DFT results

compound; theory; remark; segregation energy from its most stable site in bulk Cu (negative if bound) [eV]
Mn diffusion along the Σ19 (331)[1-10] symmetric tilt grain boundary in fcc Cu; RPBE; the same calculation in r2SCAN missed its lab check; -0.15